Simulation summary

dissociative ionization of gaseous In(NH2)3 to In(NH2)2⁺ + NH2 + 2e⁻ by electron impact by PBE0-D3(BJ)//ωB97X-D3(BJ) (remark: not checked against measurements) => thermochemical onset at 0 K 9.55 eV
Pca2_1 ZrO2 (111) slab in vacuum (2 cation layers), polar axis c, 1×2 cell, with 1 × (O²⁻ added on the positive face and O²⁻ taken off on the negative face) per 92 Å² cell, faces named by its polarization as cut by HSE06 on r2SCAN+rVV10 geometries (remark: not checked against measurements) => parent bulk phase energy with the monoclinic (P21/c) bulk set to zero 62.7 meV per cation
RuAl in Pm-3m, cubic, He_i center, most stable site, He next to 2 Ru and 4 Al, He taken from He gas by DFT-r2SCAN (remark: not checked against measurements) => E_sol (no ZPE) 4.65 eV, zero-point-corrected energy of solution ΔE_sol 4.74 eV
amorphous ternary oxide containing gallium and zinc in a mole ratio of 2 to 1, Ga atom (bonded to 4 O; 2.90 Å from the defect) at an O vacancy (charge +2; the missing O was bonded to 1 Ga and 2 Zn; nearest metals Ga at 1.9 Å, Zn at 2.9 Å, Ga at 2.9 Å, Zn at 3.0 Å and Zn at 3.1 Å) by HSE06 on r2SCAN geometries (remark: such values missed their lab check; a learned potential made the glass) => ⁷¹Ga quadrupole coupling constant (C_Q) -18.9 MHz
B in fcc Cu at the Σ = 11 symmetric tilt boundary, GB plane (113), rotation axis [1-10], one solute atom per 0.85 nm² by DFT-PBEsol (remark: the same calculation in r2SCAN missed its lab check) => E_seg at the most stable segregation site, relative to an interstitial site in bulk Cu (negative if bound) -1.23 eV
Mo in Im-3m, cubic, isolated 0.63 nm thick (100) slab, 4 atomic layers, with 10.1 F atoms/nm² adsorbed in an ordered layer on the top face, 300 K, current along [001] by RPBE on rescaled r2SCAN geometries (remark: not checked against measurements; for the clean film: functionals differ widely on its moments) => G_bal/G_bal,clean along the same crystal direction 0.634
3C-SiC in F-43m, interstitial Cl, charge +1 by DFT-r2SCAN => d(Cl–C) to the closest C atom 1.66 Å, Cl–C stretching force constant for the nearest C atom 24.4 eV/Å², d(Cl–Si) to the closest Si atom 1.94 Å, Cl–Si stretching force constant for the nearest Si atom 23.9 eV/Å², separation of chlorine from its 2nd nearest neighbouring carbon atom 2.25 Å, bond-stretching force constant between chlorine and its 2nd closest carbon atom 7.1 eV/Å²
gas-phase reaction AlEt2Cl + HF → AlEtFCl + C2H6 by PBE0-D3(BJ) (remark: not checked against measurements; the reactants first form a complex; the barrier from the reactants' complex may be much higher) => ΔH^‡ at 298 K for one step, referenced to isolated reactants -26.4 kJ/mol, entropy of the transition state relative to the separated reactants at 298 K and 1 bar, single step -144 J/(mol K)